DFT results

DFT (PBEsol) run on 4H-SiC(0001) slab with one H adsorbed on every first-layer Si atom, band of the bend of SiH bonded to three C (8 modes per cell) at the reacting site after the step Si-H* + MoO2Cl2 → Si-MoO2Cl* + HCl, in-plane cell area of 1.0 nm² (remark: the product may have lower forms; less sure, as it couples to atoms that were held) finished: intensity-weighted band center in the harmonic approximation = 743 cm⁻¹
r2SCAN meta-GGA run on monoclinic ZrO2 in P21/c, C on O's site next to Ti on Zr's site, charge -2, at a 4-fold site of O, C1 symmetry, local vibrational mode: the only one, mainly a stretch of Ti-C (remark: its lab check passed, but had no case like this; the structure may be metastable in r2SCAN) finished: harmonic frequency ω = 865 cm⁻¹, harmonic frequency with ¹³C substituted for ¹²C at the defect C atom = 839 cm⁻¹, harmonic wavenumber (⁴⁶Ti in place of ⁴⁸Ti at a Ti 1.89 Å from the defect's C) = 866 cm-1
rev-vdW-DF2 run on α-cristobalite SiO2(101) with 4.9 single silanols per nm², band of the bend of OH bonded to Si (mixed with the motion of the slab's own bonds; the 3rd highest in wavenumber of 3 such; one mode per cell) at the reacting site after the step O-H* + HfCp(NMe2)3 → O-Hf(C5H5)(NMe2)2* + HNMe2, 1.6 nm² cell (remark: such values missed their lab check in r2SCAN+rVV10; the product may have lower forms) finished: harmonic frequency ω = 977 cm⁻¹
DFT (PBEsol) run on H/Si(111) at 1 ML coverage (one H atop each surface Si), band of the Si-H stretch of SiH bonded to three Si (the higher in wavenumber of 2 such; 2 modes per cell) at the reacting site after the step Si-H* + Hf(NEtMe)4 → Si-Hf(NEtMe)3* + HNEtMe, in-plane cell area of 1.2 nm² (remark: the product may have lower forms) finished: intensity-weighted band center in the harmonic approximation = 2099 cm⁻¹
DFT (PBEsol) run on Ge, O_{Ge}, at the measured lattice, charge 0, C2v symmetry, local vibrational mode: the highest of 2, an asymmetric Ge-O-Ge stretch finished: harmonic wavenumber for a supercell of 64 lattice sites with single-k-point sampling = 522 cm⁻¹
r2SCAN meta-GGA run on baddeleyite-type HfO₂, (Nᵢ + Sn_{Hf}) complex, charge +3, C1 symmetry, local vibrational mode: the 2nd highest of 2 (remark: its lab check passed, but had no case like this; the structure may be metastable in r2SCAN; may lie within the host's longitudinal optical band) finished: harmonic frequency ω = 868 cm⁻¹, harmonic wavenumber for a supercell of 96 lattice sites with single-k-point sampling = 870 cm⁻¹, harmonic LVM frequency (defect nitrogen as ¹⁵N instead of ¹⁴N) = 853 cm⁻¹, ω_harm (¹⁶O→¹⁸O, one O at 1.39 Å from defect N) = 859 cm⁻¹
HSE06 at r2SCAN's lattice run on InGaZnO₄ in P2/m, (Si_{Ga} + N_{O}) complex, Ga and Zn ordered in rows, charge +2, C1 symmetry, local vibrational mode: the 2nd highest of 3 (remark: its lab check passed, but had no case like this) finished: harmonic frequency ω = 899 cm⁻¹
ωB97X-D3(BJ) run on gaseous PdOF, name: fluorooxopalladium finished: harmonic frequency ω_1 (of 4 modes, lowest first) = 156 cm⁻¹, harmonic frequency ω_2 (of 4 modes, lowest first) = 159 cm⁻¹, harmonic frequency ω_3 (of 4 modes, lowest first) = 601 cm⁻¹, harmonic frequency ω_4 (of 4 modes, lowest first) = 770 cm⁻¹
DFT (PBEsol) run on clean Si0.75Ge0.25(001)-2×1, band of the wag of SiH2 bonded to Si (mixed with the wag of H bonded to two Si; one mode per cell) at the reacting site after the step Si2H6(g) → Si2H5* + H* (at the two atoms of one dimer (bare Si and bare Si)), in-plane cell area of 2.4 nm² (remark: the product may have lower forms) finished: harmonic frequency ω = 754 cm⁻¹
r2SCAN meta-GGA run on zinc-blende ZnSe in F-43m, N on Se's site next to interstitial H, charge 0, C3v symmetry, local vibrational mode: the highest of 4, mainly a stretch of N-H finished: harmonic frequency ω = 3352 cm⁻¹, harmonic wavenumber for a supercell of 64 lattice sites with single-k-point sampling = 3364 cm⁻¹, wavenumber ν̃ in the harmonic approximation for ²H on the defect's H site = 2446 cm⁻¹, harmonic LVM frequency (defect nitrogen as ¹⁵N instead of ¹⁴N) = 3344 cm⁻¹
r2SCAN meta-GGA run on rutile SnO₂, Oᵢ, charge +1, C1 but nearly C2 symmetry, local vibrational mode: the 2nd highest of 2, in a phonon gap (remark: its lab check passed, but had no case like this) finished: harmonic frequency ω = 416 cm⁻¹, ¹⁸O-labelled mode wavenumber in the harmonic approximation (label replacing the ¹⁶O of the defect) = 407 cm⁻¹, harmonic vibrational frequency with one ¹⁶O atom 1.33 Å from the defect's O replaced by ¹⁸O = 404 cm⁻¹
HSE06 at r2SCAN's lattice run on β-Si₃N₄, (Ti_{Si} + B_{Si}) complex, charge -1, Cs symmetry, local vibrational mode: the highest of 3, mostly of atoms other than the defect's B, in a phonon gap (remark: its lab check passed, but had no case like this) finished: harmonic frequency ω = 801 cm⁻¹
HSE06 at r2SCAN's lattice run on GaN, Hᵢ, charge -1, C3v symmetry, local vibrational mode: the highest of 2, 2-fold degenerate finished: harmonic frequency ω = 1473 cm⁻¹
ωB97X-D3(BJ) run on gaseous CHClBr, name: bromochloromethyl radical finished: harmonic frequency ω_1 (of 6 modes, lowest first) = 248 cm⁻¹, harmonic frequency ω_2 (of 6 modes, lowest first) = 379 cm⁻¹, harmonic frequency ω_3 (of 6 modes, lowest first) = 692 cm⁻¹, harmonic frequency ω_4 (of 6 modes, lowest first) = 904 cm⁻¹, harmonic frequency ω_5 (of 6 modes, lowest first) = 1231 cm⁻¹, harmonic frequency ω_6 (of 6 modes, lowest first) = 3256 cm⁻¹
DFT (PBEsol) run on AlN(101̄0) passivated with one NH₂ group on every outermost Al and one H atom on every outermost N, band of the antisymmetric Al-N stretch of NH bonded to three Al (mixed with the skeletal bend at NH bonded to three Al; skeletal bend at Al bonded to four N; 9 modes per cell), in-plane cell area of 0.9 nm² finished: intensity-weighted band center in the harmonic approximation = 645 cm⁻¹
ωB97X-D3(BJ) run on gaseous TaHCl⁻, triplet, anion of: chlorohydridotantalum (remark: a ground state's spin is unsure) finished: harmonic frequency ω_1 (of 4 modes, lowest first) = 138 cm⁻¹, harmonic frequency ω_2 (of 4 modes, lowest first) = 145 cm⁻¹, harmonic frequency ω_3 (of 4 modes, lowest first) = 304 cm⁻¹, harmonic frequency ω_4 (of 4 modes, lowest first) = 1561 cm⁻¹
PBEsol at r2SCAN's lattice run on ordered Hf₀.₅Zr₀.₅O₂ in Pc, (Hᵢ + Sc_{Hf}) complex, polar orthorhombic phase, Hf and Zr in alternate (001) planes, charge 0, C1 symmetry, local vibrational mode: the highest of 3, mainly a stretch of O-H finished: harmonic frequency ω = 3424 cm⁻¹
DFT (PBEsol) run on hydroxylated α-Al₂O₃(0001) (15.3 bridging OH/nm²), band of the O-H stretch of OH bonded to two Al (the lower in wavenumber of 2 such; 7 modes per cell), in-plane cell area of 1.4 nm² (remark: such values missed their lab check in r2SCAN+rVV10) finished: intensity-weighted band center in the harmonic approximation = 3675 cm⁻¹
HSE06 at r2SCAN's lattice run on beta-Ga₂O₃, (Oᵢ + Oᵢ) complex, charge +2, at a 3-fold site of O, C1 symmetry, local vibrational mode: the 2nd highest of 2, shared by the defect's O and O (remark: its lab check passed, but had no case like this) finished: harmonic frequency ω = 1030 cm⁻¹
ωB97X-D3(BJ) run on gaseous TiOI2⁺, doublet, rearranged, cation of: diiodooxotitanium finished: harmonic frequency ω_1 (of 6 modes, lowest first) = 102 cm⁻¹, harmonic frequency ω_2 (of 6 modes, lowest first) = 132 cm⁻¹, harmonic frequency ω_3 (of 6 modes, lowest first) = 155 cm⁻¹, harmonic frequency ω_4 (of 6 modes, lowest first) = 260 cm⁻¹, harmonic frequency ω_5 (of 6 modes, lowest first) = 313 cm⁻¹, harmonic frequency ω_6 (of 6 modes, lowest first) = 1178 cm⁻¹
HSE06 at r2SCAN's lattice run on zinc-blende GaAs in F-43m, N on As's site next to interstitial H, charge +1, C3v symmetry, local vibrational mode: the 2nd highest of 4, a bend or wag of H across its bond to N, 2-fold degenerate finished: harmonic wavenumber for a supercell of 64 lattice sites with single-k-point sampling = 899 cm⁻¹
ωB97X-D3(BJ) run on gaseous Si(O)HBr⁺, doublet, cation of: bromohydridooxosilicon (remark: the ion is at best metastable) finished: harmonic frequency ω_1 (of 6 modes, lowest first) = 181 cm⁻¹, harmonic frequency ω_2 (of 6 modes, lowest first) = 523 cm⁻¹, harmonic frequency ω_3 (of 6 modes, lowest first) = 530 cm⁻¹, harmonic frequency ω_4 (of 6 modes, lowest first) = 716 cm⁻¹, harmonic frequency ω_5 (of 6 modes, lowest first) = 990 cm⁻¹, harmonic frequency ω_6 (of 6 modes, lowest first) = 2347 cm⁻¹
PBEsol at r2SCAN's lattice run on ZnO, (Hᵢ + Hᵢ) complex, charge 0, C3v symmetry, local vibrational mode: the highest of 3, mainly a stretch of H-H finished: harmonic frequency ω = 3948 cm⁻¹
DFT (PBEsol) run on zinc-blende ZnS(110), with one H2S for each top Zn, a third of them split into SH and H, band of the S-H stretch of SH bonded to Zn (the lower in wavenumber of 2 such; one mode per cell), 1.2 nm² cell finished: harmonic frequency ω = 2429 cm⁻¹
ωB97X-D3(BJ) run on gaseous MoO2⁺, doublet, cation of: molybdenum dioxide finished: harmonic frequency ω_1 (of 3 modes, lowest first) = 356 cm⁻¹, harmonic frequency ω_2 (of 3 modes, lowest first) = 1056 cm⁻¹, harmonic frequency ω_3 (of 3 modes, lowest first) = 1146 cm⁻¹